Computed values

formula; symmetry; system; functional; remark; result
Au13Cu3; Amm2, no. 38; neutral gold vacancy (V_Au) (site 5 of 7), 32-atom supercell; r²SCAN+SOC; -; density of states within about 0.4 eV of the Fermi energy 0.280 states/eV per atom
Cs3H2F; I4/mmm; (100) surface, 4.3 Å film; DFT-LDA; doubtful: the pseudopotential, basis or grid may have caused an error; calculated electronic band gap 2.90 eV
Ag14GaSn; Amm2; neutral Ag vacancy (site 1 of 7), 32-atom cell; HSE06 hybrid DFT; -; density of states within about 0.4 eV of the Fermi energy 0.258 states/eV per atom
W3Al8; -; (100)-oriented film, ~13 Å thick ({320} of the parent tetragonal lattice), outermost Al replaced by Ti; HSE06 hybrid DFT; -; density of states within about 0.2 eV of the Fermi energy 0.229 states/eV per atom
LuAgTe2; P-421m, no. 113; (100) surface plane, slab thickness = 10.3 Å; HSE06 hybrid DFT; -; EA 4.39 eV
TiSnSe4; P-3m1, no. 164; -; DFT-LDA; -; calculated energy gap between occupied and unoccupied states 0.000 eV
Zn2AlNO2; Cmc21, no. 36; substitutional gallium on the zinc site (Ga_Zn), 1 in every 12 substituted; r2SCAN meta-GGA; -; "a-axis lattice constant 9.487 Å; lattice parameter b 5.543 Å; cell length c 5.189 Å; avg. dopant–NN distance (4 neighbors) 1.916 Å; volumetric strain based on volume per atom 0.856 %"
Ag6BiSbS4Se4; P1, no. 1; -; HSE06 hybrid DFT; -; calculated electronic band gap 0.15 eV
Y3PdZn3Ge2; P-62m, no. 189; (10-10) surface plane, slab thickness = 11.8 Å; DFT (PBEsol); -; calculated electronic band gap 0.00 eV
Sr2Cu3InSn4; C222, no. 21; -; HSE06 hybrid DFT; -; density of states within about 0.4 eV of the Fermi energy 0.234 states/eV per atom
SrAl2As2; P63/mmc; (11-20) surface, 8.0 Å film; HSE06 hybrid DFT; -; EA 3.00 eV
Pd7InGe2; Fmmm; Sb substituting for Ge, 1 in 6; r2SCAN meta-GGA; -; "a-axis lattice constant 5.733 Å; lattice parameter b 5.732 Å; cell length c 20.07 Å; avg. dopant–NN distance (8 neighbors) 2.607 Å; volumetric strain based on volume per atom 1.865 %"